DFT results

a Ga dangling bond (backed by three N) with added SH near the interface of Si3N4 on the polar faces of GaN, 0.6 Å into the GaN from interface 1, the Ga face, (0001), of GaN against Si3N4 by DFT-r2SCAN (remark: one site in one model; the site was built around H, so may be tight; a lower structure may be missing; the passivant also bonds to other atoms; a nearby site is lower; a lower state of another sort isn't counted; its depth differs with its charge; not checked against measurements) -> SH dissociation energy to the free SH radical, Fermi level at the valence-band edge of GaN 0.45 eV
Si dangling bond (backed by three O) with added SH near the interface of SiO2 on Si(110), 4.3 Å into the amorphous SiO2 from interface 2 by DFT-r2SCAN (remark: one site in one model; the site was built around H, so may be tight; a lower structure may be missing; not checked against measurements) -> binding energy (positive if bound) relative to a free SH radical, charge 0 before and after 3.76 eV, Eb (positive = bound) vs. free SH radical, EF = E_VBM of Si 3.22 eV, binding energy (positive if bound) relative to a free SH radical, Fermi level at mid-gap of Si 3.60 eV, passivation energy relative to a free SH radical (positive for binding), EF at the conduction-band edge of Si 3.76 eV